According to r²SCAN, Pb2Sn2SeSTe2 in Pm, #6 has an enthalpy of mixing ΔH_mix from the P21/m end members PbSnSTe and PbSnSeTe of 0.876 meV per atom.